When Cs3Ta2S11 (space group P21/c) is calculated with hybrid DFT (HSE06), the theoretical smallest valence-to-conduction band separation at the same k-point is 2.68 eV, the theoretical energy gap including spin-orbit interaction is 2.65 eV and the theoretical direct band gap with SOC is 2.67 eV.